First-principles data

Calculations on a substitutional phosphorus impurity at the carbon site in 3C-silicon carbide (space group F-43m) (defects of charge +1 at 1 × 10²⁰ cm⁻³, no scattering by free electrons or holes) with HSE06 (partly with r²SCAN force constants) + T-matrix and Boltzmann transport (remark: the same calculation in r2SCAN missed its lab check on dopants that give free carriers; the defect's scattering is probably a little low; may not be converged in the phonon mesh) yield a phonon thermal conductivity at 200 K of 550 W/(m K), a phonon thermal conductivity at 400 K of 248 W/(m K) and a phonon thermal conductivity at 600 K of 165 W/(m K).